Calculated properties

Task: estimate the DFT-LDA result for L21 ZrCo$_{2}$Al (fixed ZrCo$_{2}$Ga cell).
Answer: average DOS within approximately ±0.2 eV of the Fermi level 0.959 states/eV per atom, mean Fermi speed 2.392 10⁵ m/s, maximum spin magnetic moment on a single atom 0.000 μ_B and spin polarization around the Fermi energy 13.00 %

Task: estimate the r2SCAN meta-GGA result for Hf2 Nb1 O8 V1 in Cmm2, orthorhombic.
Answer: atomic volume 11.8 Å3/atom

Q: What does vdW-DF-cx give for C6 Cl4 S4 in P2$_{1}$/c, monoclinic?
A: The electron effective mass is 1.72 m_e.

Task: estimate the r2SCAN meta-GGA result for PtCu6Ga in P-6m2.
Answer: formation energy -0.13 eV per atom